Crystal, Symmetry, Theory, Result
K2CuFe(CN)6, C2/m, HSE, largest absolute integrated magnetization in any Cu atomic sphere 0.77 Bohr magnetons
RbMnVCl6, C2, r2SCAN+U+rVV10, conduction-band density-of-states effective mass 5.5 m_e; effective density of states at the conduction band edge at room temperature 3.2e+20 per cm³; splitting between the lowest CB and the next like-spin CB 1.48 eV; absolute energy difference between the majority- and minority-spin conduction band edges 1.24 eV; valence-band hole effective mass 11 m_e; density of states effective mass of holes 9.8 m_e